Simulation summary

hexagonal AuHfZn4 in #191, -0.8% axial strain in the [0001] direction by r²SCAN => density of states within about 0.2 eV of the Fermi level 0.330 states/eV per atom, energy relative to the unstrained cell 0.761 meV/atom, uniaxial stress, positive in tension -1.589 GPa
monoclinic Al6Cu in #12, at 10 GPa by HSE06 => density of states within about 0.2 eV of the Fermi level 0.251 states/eV per atom
rhombohedral AlBaCu2 in #166 by vdW-DF3-opt2 => density of states within about 0.2 eV of the Fermi level 0.548 states/eV per atom, mean Fermi velocity 5.482 10⁵ m/s
rocksalt niobium carbide by SCAN => density of states within about 0.2 eV of the Fermi level 0.349 states/eV per atom, mean Fermi velocity 8.511 10⁵ m/s
tetragonal CuIn2MnPt2Ti2 in #115, using the Ti2MnPt2CuAl2 cell parameters by HSEsol => density of states within about 0.2 eV of the Fermi level 0.130 states/eV per atom
Zr2S3 in C2/m, -1.5% uniaxial strain along [100] by BLYP => density of states within about 0.2 eV of the Fermi level 0.485 states/eV per atom
monoclinic Te6TiVZr in #8, -0.8% equibiaxial strain in (001) by r²SCAN => density of states within about 0.2 eV of the Fermi level 0.369 states/eV per atom, spin polarisation near the Fermi level 43.21 %, largest spin moment on one atom 1.892 μB
monoclinic Mn2Ni6Pd in #12 by AM05 => density of states within about 0.2 eV of the Fermi level 1.436 states/eV per atom, spin polarisation near the Fermi level -24.24 %, largest spin moment on one atom 3.370 μB